Compound  System  Functional  Remark  Core-level W 4f7/2 binding energy (from the Fermi level, calibrated to one measured line) [eV]  Core-level W 4f7/2 binding-energy shift (relative to the substrate's own line) [eV]  Initial-state part of the W 4f7/2 shift (relative to the substrate's own line) [eV]  Final-state (screening) part of the W 4f7/2 shift (relative to the substrate's own line) [eV]
adsorbate-free W (110) facet  surface W atom (bonded to H and 10 W, and to C of the adsorbate; level with the adsorbate-free surface's top heavy atom; one of 3 alike) beside reacted Pt(MeCp)Me3 (split into C8H13Pt (on W) and CH3 (on W)), adsorbate coverage of 0.88 per nm²  r2SCAN ΔSCF on r2SCAN+rVV10 geometries  its lab check passed, but had no case like this; other products may be lower  31.20  -0.20  -0.07  -0.13